Simulation summary

| crystal | method | remark | result |
|---|---|---|---|
| cubic Au(111) deposited on cubic Pd3Sn(111) | r2SCAN+rVV10 | - | work of separation 2.54 J/m2; closest atomic contact across the interface 2.86 angstrom; CPD 0.65 eV |
| cubic VN(100) deposited on cubic BeTe(100) | r2SCAN+rVV10 | this method failed a lab check: work of separation | work of separation 1.31 J/m2 |
| cubic Rb2O(111) deposited on rhombohedral GeSb2Te4(0001) | r2SCAN+rVV10 | - | work of separation 0.34 J/m2; closest atomic contact across the interface 3.63 angstrom; interfacial dipole -2.43 eV |
| cubic ZnSe(110) deposited on monoclinic Bi2In4S9(001) | r2SCAN+rVV10 | - | work of separation 0.75 J/m2; closest atomic contact across the interface 2.32 angstrom; interfacial dipole 0.22 eV |
| hexagonal Nb5N6(10-12) deposited on rhombohedral AlF3(01-12) | r2SCAN+rVV10 | this method failed a lab check: work of separation | work of separation 0.98 J/m2 |
| Fm-3m Cs2SnCl6(110) on Ia-3 Lu2O3(110) | r2SCAN+rVV10 | - | work of separation 0.33 J/m2; closest atomic contact across the interface 2.67 angstrom; interfacial dipole 0.31 eV |
| R-3m RbDyS2(10-14) on Pm-3m BaSnO3(110) | r2SCAN+rVV10 | - | work of separation 0.83 J/m2; closest atomic contact across the interface 2.24 angstrom; interfacial dipole -0.12 eV |
| Ag(111) on Si3N4(10−10) (β-silicon nitride structure) | r2SCAN+rVV10 | this method failed its lab check | work of separation 1.50 J/m2; adhesion work (no more than twice the surface energy of the metal) 1.50 J/m2; equilibrium contact angle 78 degrees |
| trigonal Ti6O(0001) deposited on tetragonal HfO2(001) | r2SCAN+rVV10 | this method failed a lab check: work of separation | work of separation 3.22 J/m2 |
| tetragonal Fe2B(101) deposited on tetragonal K2PtCl4(111) | r2SCAN+rVV10 | this method failed a lab check: work of separation | work of separation 1.44 J/m2 |
| tetragonal TiAl(101) deposited on orthorhombic Al2TiO5(011) | r2SCAN+rVV10 | this method failed a lab check: work of separation | work of separation 0.94 J/m2 |
| P-4m2 InGaP2(112) [zincblende (110)] on F-43m HoAuSn(110) | r2SCAN+rVV10 | - | work of separation 1.55 J/m2; closest atomic contact across the interface 2.55 angstrom; interfacial dipole 0.60 eV |